DFT results

AlRu in Pm-3m, random substitution of aluminum by tantalum, mean over directions with stationary atoms, defect-to-lattice-site ratio 2.8:100, or 6% of the aluminum positions; LDA + Kubo-Greenwood on PBEsol geometries; residual resistivity ρ_0 11.5 micro-ohm cm; specific residual resistivity of the defects ρ_0/c 4.1 μΩ cm per % of sites